{"compound": "rhombohedral ordered PbSe0.5Te0.5", "space_group": "R-3m", "system": "+3% (0001) biaxial strain, out-of-plane dimension fixed", "method": "GFN1-xTB (tight binding)", "strain energy Es [meV/atom]": 30.62, "direction-averaged in-plane stress σip (positive for tension) [GPa]": 5.513}